Computed values

With r2SCAN+U shifted to the HSE06 gap, we obtain for Sr₃CoTaO₇ [Aea2] a calculated offset of the absorption onset above the band gap of 0.54 eV, a direct absorption onset at α = 10 μm⁻¹ of 3.79 eV, a direct absorption coefficient at 589 nm of 0.00 per μm and an ideal solar cell efficiency η (thickness L = 0.5 μm, direct absorption) of 3.4 %. Calculations on La₃InCrS₇ [P1] with r2SCAN shifted to the HSE06 gap yield a calculated offset of the absorption onset above the band gap of 0.10 eV, a direct absorption onset at α = 10 μm⁻¹ of 4.24 eV, a direct absorption coefficient at 589 nm of 0.00 per μm and an ideal solar cell efficiency η (thickness L = 0.5 μm, direct absorption) of 9.5 %. With r2SCAN+rVV10 shifted to the HSE06 gap, we obtain for CsErGeSe₃ [P2₁/m] (remark: 4f levels left out) a calculated offset of the absorption onset above the band gap of 0.15 eV, a direct absorption onset at α = 10 μm⁻¹ of 2.30 eV, a direct absorption coefficient at 589 nm of 2.3 per μm and an ideal solar cell efficiency η (thickness L = 0.5 μm, direct absorption) of 25.2 %. Calculations on tin thiohypodiphosphate [C2/m] with r2SCAN+rVV10 shifted to the HSE06 gap yield a calculated offset of the absorption onset above the band gap of 0.76 eV, a direct absorption onset at α = 10 μm⁻¹ of 2.93 eV, a direct absorption coefficient at 589 nm of 0.38 per μm and an ideal solar cell efficiency η (thickness L = 0.5 μm, direct absorption) of 12.3 %.